{"compound": "tetragonal In2YCa2", "space_group": "#127", "method": "r2SCAN", "plasma frequency ωp [eV]": 3.24, "rms band velocity at the Fermi level [×10⁵ m/s]": 5.08, "product of resistivity and mean free path [×10⁻¹⁶ Ω m²]": 28.8, "ħω_p,min [eV]": 1.47, "maximum Drude plasma frequency [eV]": 5.22, "ρλ product along the best axis [×10⁻¹⁶ Ω m²]": 12.8}
{"compound": "hexagonal SnTi4SiC2", "space_group": "#187", "method": "r2SCAN", "interband part of Im ε(ω) at a photon energy of 3 eV": 15, "interband part of Im ε(ω) at a photon energy of 5 eV": 12}
{"compound": "monoclinic AlPt2Si", "space_group": "#11", "method": "r2SCAN", "mean Bader atomic volume of platinum [Å³]": 23.8, "mean Bader atomic volume of aluminum [Å³]": 6.6, "mean Bader atomic volume of silicon [Å³]": 10.3}
{"compound": "monoclinic Zn2SrGe2", "space_group": "#12", "method": "r2SCAN", "interband part of Im ε(ω) at a photon energy of 0.5 eV": 14, "interband part of Im ε(ω) at a photon energy of 0.75 eV": 25, "interband part of Im ε(ω) at a photon energy of 1 eV": 33, "interband part of Im ε(ω) at a photon energy of 1.25 eV": 24, "interband part of Im ε(ω) at a photon energy of 1.5 eV": 28, "interband part of Im ε(ω) at a photon energy of 2 eV": 27}
{"compound": "monoclinic C2H12Br4HgN2O", "space_group": "#11", "method": "r2SCAN+rVV10 shifted to the HSE06 gap", "refractive index in the long-wavelength limit": 1.83, "ε∞": 3.34, "real refractive index (589 nm)": 1.89, "zero-frequency electronic birefringence Δn(0)": 0.077, "Δn(589 nm)": 0.087, "νd": 18}
{"compound": "tetragonal CaNaHCl2", "space_group": "#129", "method": "r2SCAN shifted to the HSE06 gap", "absorption threshold for vertical transitions at α = 1 μm⁻¹ [eV]": 5.28, "computed energy difference ΔE (absorption onset minus band gap) [eV]": 0.00, "absorption threshold for vertical transitions at α = 10 μm⁻¹ [eV]": 6.21, "direct absorption coefficient at 589 nm [per μm]": 0.00, "ideal solar cell efficiency for a 0.5 μm thick absorber with direct absorption only [%]": 0.0}
{"compound": "CsRb2O", "space_group": "C2/c", "method": "r2SCAN+rVV10", "Rb–O nearest-neighbor distance [Å]": 2.73, "Cs–O nearest-neighbor distance [Å]": 2.98}
{"compound": "HoSCl", "space_group": "Pmmn", "method": "r2SCAN+rVV10", "conduction-band effective mass along a [m_0]": 0.47, "electron effective mass along the c axis [m_0]": 0.79, "me* along b [m_0]": 1.6}
{"compound": "Sc2Mg2PtAuZn2", "space_group": "P-4m2", "method": "r2SCAN", "absorptive part ε2 of the interband dielectric function averaged from 800 to 2500 nm": 37}
{"compound": "monoclinic Y6GeTe2S3", "space_group": "#12", "method": "r2SCAN", "elastic constant C46 [GPa]": 19.7}
{"compound": "rhombohedral NbYC2", "space_group": "#166", "method": "r2SCAN", "elastic constant C11 [GPa]": 408, "elastic constant C12 [GPa]": 101, "elastic constant C13 [GPa]": 115, "elastic constant C33 [GPa]": 422, "elastic constant C44 [GPa]": 160, "elastic constant C14 [GPa]": 18.5}
{"compound": "monoclinic zinc tungstate", "method": "r2SCAN", "linear pressure coefficient of Eg [meV/GPa]": -5.0, "computed volume deformation potential of the band gap aV [eV]": 0.79, "computed hydrostatic deformation potential of the lowest direct gap (dE/d ln V) [eV]": 0.43, "inverse volume compressibility [GPa]": 158, "measured": "bulk modulus = 145 GPa (wolframite)"}